Calculated properties

r2SCAN+rVV10 gives NbAs2(10-1) with a TaN(10-10) [P-62m] overlayer a W_sep of 2.09 J/m2, a shortest interatomic distance across the interface of 2.51 Å and a work function difference (film minus the substrate) of -0.48 eV.